Simulation summary

## gas-phase dissociative ionization e⁻ + TiCp(NMe2) → TiCp + NMe2⁺ + 2 e⁻
r2SCAN-D4//ωB97X-D3(BJ) results
remark: not checked against measurements; a ground state's spin is unsure; the ion is taken intact, though it has a lower isomer
thermochemical threshold E_th(0 K): 12.21 eV

## the gas-phase dissociative ionization e⁻ + NEt3 → NEt2 + C2H5⁺ + 2 e⁻, parent molecule: triethylamine
ωB97M-V//ωB97X-D3(BJ) results
thermochemical threshold E_th(0 K): 11.12 eV